A Zn atom (bonded to 3 O and 1 H; to 4 O without the defect; 1.72 Å from the defect) at an O vacancy holding one H (charge +1; as H on metal; the missing O was bonded to 2 Ga and 1 Zn; nearest metals Ga at 1.7 Å, Zn at 1.8 Å, Ga at 2.1 Å, Zn at 3.6 Å and In at 3.6 Å) in a-InGaZnO4 obtained at a quenching rate of 3 K ps⁻¹ was studied in LAK on r²SCAN geometries (remark: such values missed their lab check; a learned potential made the glass; includes a lasting rearrangement of the glass), where its ⁶⁷Zn NQCC (C_Q) equals 24.0 MHz.